Calculated properties

La2TiIr4Ge3 (space group P-4m2, No. 115) | AM05 | DOS within ~0.4 eV of EF 0.671 states/eV per atom
TaCu2Al(110) slab (space group P4/mmm, No. 123), 4.0 Å thick layer | HSE06 (remark: doubtful) | DOS within ~0.2 eV of EF 0.359 states/eV per atom
Ta9Nb2 (space group C2/m), (001) surface, 10.9 Å film | rev-vdW-DF2 | calculated bandgap energy 0.00 eV
PuBr3 (space group Cmcm) | rMS-RPBEl | total magnetic moment per atom 1.25 μ_B/atom
MgMnAu2(110) slab (space group Fm-3m, No. 225), 6.8 Å thick layer | r2SCAN+rVV10 (remark: doubtful) | spin polarization near the Fermi level -36.69 %
Ge2Sb4S3Te5 (space group Cm), P substituting for S (site 1 of 3), 1 in 9 | rVV10 | substitution energy E_sub 1.07 eV
chromium(II) bromide(001) slab (space group P4_2/mnm, No. 136), 5.6 Å thick layer | vdW-DF2 (remark: doubtful: it includes the strain energy of another functional's geometry) | γ_surf 0.46 J/m²
Sr2Au3ZnGa4 (space group P-4m2, No. 115), point defect Va_Sr[0], 40-atom supercell, elemental reference states | r2SCAN+rVV10+SOC (remark: doubtful: it includes the strain energy of another functional's geometry) | formation energy E_f 3.90 eV
ordered Hg0.5Zn0.5Te(110) slab (space group I-42d, No. 122), 6.7 Å thick layer | LDA (remark: doubtful: it includes the strain energy of another functional's geometry) | γ_surf 0.34 J/m²
MoNi7 (space group Fm-3m, No. 225), point defect Mo_Ni[0] (next to 12 Ni), 32-atom supercell, Ni-rich conditions | SevenNet-0 (machine-learned potential) | formation energy E_f 0.00 eV
KNa2PO3S (space group Cm), neutral S vacancy, 32-atom cell, from the pure elements | MACE-MPA-0 (machine-learned potential) | formation energy E_f 2.81 eV
NiAu5(100) slab (space group C2/m, No. 12), 8.7 Å thick layer | HSE06 | electron work function 4.92 eV
lanthanum ferrite (space group Imma, No. 74), point defect S_O (5-fold site), with 4.17% sulfur | r²SCAN | unit-cell parameter a 5.515 Å | b-axis length 7.975 Å | c lattice constant 5.586 Å | mean dopant–neighbour distance over the 2 closest atoms 2.207 Å | relative variation of the volume per atom 0.509 %
Fe6PtPdNi2(110) slab (space group P4mm, No. 99), 3.7 Å thick layer | HSEsol | electron work function 4.64 eV
Ti2Sn (space group P6_3/mmc, No. 194), point defect Si_Sn, substituted fraction x = 1/12 | PBEsol+DMFT | maximum PM-phase persistent d-shell moment 0.232 Bohr magnetons | maximum instantaneous local moment of a d shell 1.694 Bohr magnetons
Ta3Nb2CN4 (space group P3m1, No. 156), point defect N_C[0], 40 atoms/cell | r²SCAN | average outward movement of the atoms coordinating the defect site 0.007 Å | maximum atomic displacement in the host lattice 0.013 Å